DFT-r2SCAN gives InBiO2 (space group P6_3/mmc) a net magnetic moment μ of 0.00 Bohr magnetons per atom.
DFT-r2SCAN gives AlNi6Co (space group P4/mmm) a net magnetic moment μ of 0.66 Bohr magnetons per atom.
vdW-DF-cx predicts that chalcopyrite MgGeAs2 has a net magnetic moment μ of 0.00 Bohr magnetons per atom.
B3LYP gives Cu2SiSe2S (space group Cmc2_1) a net magnetic moment μ of 0.00 Bohr magnetons per atom.